Calculated properties

PET-OMAD-S (machine-learned potential) predicts that Rh2RuZr3(10-10) (P-3m1, No. 164) (8.0 Å film) has a surface energy per unit area of 1.75 J/m².